Simulation summary

BiInS2 (space group P2_1/m, monoclinic) by r2SCAN with spin–orbit coupling => valence spin splitting 0.00 meV, valence spin splitting coefficient α 0.00 eV Å, conduction spin splitting 0.00 meV, conduction spin splitting coefficient α 0.00 eV Å
Sr(AsF6)2 (space group I-42d) by r2SCAN => nearest neighbours (As–F) 1.70 Å, nearest neighbours (Sr–F) 2.47 Å
ScMgRhPt (space group F-43m, cubic) by r2SCAN => bulk modulus 143 GPa
C16H12ClN3S (space group P-1, triclinic) by r2SCAN+rVV10 => mean Bader charge (C) 0.12 e, mean Bader charge (H) 0.07 e, mean Bader charge (N) -0.92 e, mean Bader charge (S) 0.27 e, mean Bader charge (Cl) -0.25 e
Mg2Pt5Ga (space group Pbam, orthorhombic) by r2SCAN => mean Bader charge (Mg) 1.65 e, mean Bader charge (Pt) -0.81 e, mean Bader charge (Ga) 0.75 e
TlCoUSe3 (space group Cmcm, orthorhombic) by r2SCAN+rVV10 => mean Bader charge (Tl) 0.61 e, mean Bader charge (Co) 0.48 e, mean Bader charge (U) 1.89 e, mean Bader charge (Se) -0.99 e
CsTlFe2Cl8 (space group C2/m, monoclinic) by r2SCAN+U+rVV10 => volume 32 Å³ per atom
Ba2SrAu (space group Cmcm, orthorhombic) by r2SCAN => net spin moment (with spin-orbit coupling) 0.31 μB per formula unit
Hf4Bi3S (space group Pmmn, orthorhombic) by r2SCAN+rVV10 => mean Bader basin volume (Hf) 17.6 Å³, mean Bader basin volume (Bi) 35.7 Å³, mean Bader basin volume (S) 25.3 Å³
V12Fe3Co (space group Pmmm, orthorhombic) by r2SCAN => net moment 0.0 μB per atom
Ca2MnRhO6 (space group P21/m) by HSE06 => theoretical band gap 1.1 eV
Nb5AlAs2 (space group I4/mcm) by r2SCAN => interband ε2 (0.5 eV) 69, interband ε2 (0.75 eV) 54, interband ε2 (1 eV) 44, interband ε2 (1.25 eV) 36, interband ε2 (1.5 eV) 35, interband ε2 (2 eV) 25
Na4LiCo3O8 (space group C2/m, monoclinic) by r2SCAN+U => energy of formation -1.5 eV per atom
Ra2ScNpO6 (space group Fm-3m, cubic) by HSE06 => theoretical band gap 3.0 eV
Ga2O3 (space group R-3, rhombohedral) by r2SCAN => nearest neighbours (Ga–O) 1.89 Å
Co2IrO6 (space group P4_2/mnm, tetragonal) by HSE06 => theoretical least direct gap 1.27 eV
VNi9Sb2 (space group P4/mmm, tetragonal) by r2SCAN => electrons per atom (filled shells, V 3d) 3.9, band centre from the Fermi level (filled shells, V 3d) -2.96 eV, electrons per atom (filled shells, Ni 3d) 8.9, band centre from the Fermi level (filled shells, Ni 3d) -2.23 eV, electrons per atom (filled shells, Sb 5s) 1.6, band centre from the Fermi level (filled shells, Sb 5s) -11.12 eV
Rb2KGdCl6 (space group Fm-3m, cubic) by r2SCAN+rVV10 shifted to the HSE06 gap => refractive index at long wavelengths 1.57, electronic permittivity 2.47, refractive index at 589 nm 1.59, Abbe number 49, onset of direct absorption at 1 per μm 6.21 eV, theoretical onset above band gap 0.07 eV
La3Y2Ag3 (space group Immm) by r2SCAN => colour CIELAB (L*) 79, colour CIELAB (a*) -3, colour CIELAB (b*) 3, colour CIELAB (C*) 4
SrPdSn2 (space group Cmcm) by r2SCAN => width of hyperbolic range 0.00 eV, mean interband ε2 from 800 to 2500 nm 20
NaLiZn2F8 (space group C2/m, monoclinic) by r2SCAN => electron density of states mass 10 m_e, effective density of conduction states at 300 K 7.9e+20 per cm³, distance to the next conduction band of its spin 0.03 eV, hole mass 8.4 m_e, hole density of states mass 7.5 m_e, effective density of valence states at 300 K 5.1e+20 per cm³
Zr2PdH2 (space group I4/mmm) by r2SCAN => volume 13 Å³ per atom
NbV3Ru2 (space group Cmmm, orthorhombic) by r2SCAN => absorption of a small sphere in water (400 to 700 nm) 7.9 μm²/μm³, absorption of a small sphere in water (700 to 1350 nm) 3.0 μm²/μm³
double perovskite Sr2FeIrO6 (space group C2/m, monoclinic) by r2SCAN+U => site moments (Fe) 3.92 μB, site moments (Ir) 0.94 μB
BaRhPtGe2 (space group I-4m2, tetragonal) by r2SCAN => unscreened plasma energy of free electrons 3.66 eV, least unscreened plasma energy over polarisations 3.18 eV, lowest plasmon 11.68 eV, plasmonic quality −ε1/ε2 at 633 nm 0.06, sunlight absorbed by an opaque piece 49 %, daylight through a 10 nm film 33 %
Sr2Ir2O7 (space group Fd-3m, cubic) by r2SCAN => magnetisation 0.083 T, spin polarisation at Fermi level -57 %
TaRh6Ir (space group P4/mmm, tetragonal) by r2SCAN => volume 14 Å³ per atom
ScV2Ru5B2 (space group Cmmm, orthorhombic) by r2SCAN => electrons per atom (filled shells, Sc 3d) 1.8, band centre from the Fermi level (filled shells, Sc 3d) -2.18 eV, electrons per atom (filled shells, V 3d) 3.7, band centre from the Fermi level (filled shells, V 3d) -2.21 eV, electrons per atom (filled shells, Ru 4d) 7.3, band centre from the Fermi level (filled shells, Ru 4d) -2.85 eV
Li2La3In4 (space group C2/m) by r2SCAN => mean Bader basin volume (Li) 4.1 Å³, mean Bader basin volume (La) 27.7 Å³, mean Bader basin volume (In) 38.8 Å³
Y2Pd5Cu (space group Pbam, orthorhombic) by r2SCAN => plasma frequency 4.16 eV, rms Fermi velocity 7.85 ×10⁵ m/s, resistivity times mean free path 23.2 ×10⁻¹⁶ Ω m², lowest plasma frequency 3.94 eV, highest plasma frequency 4.32 eV, resistivity times mean free path along best axis 21.7 ×10⁻¹⁶ Ω m²
LaZn2Ga (space group Amm2, orthorhombic) by r2SCAN (remark: metallic, and in good metals electrons carry most of the heat) => bulk over shear modulus 1.66, longitudinal sound speed 4.21 km/s, transverse sound speed 2.43 km/s, mean sound speed 2.70 km/s, Debye temperature 294 K, minimum lattice thermal conductivity 0.68 W/(m K)
CsAu(IO3)4 (space group C2, monoclinic) by r2SCAN with spin–orbit coupling => valence spin splitting 17 meV, conduction spin splitting 21 meV, conduction spin splitting coefficient α 0.09 eV Å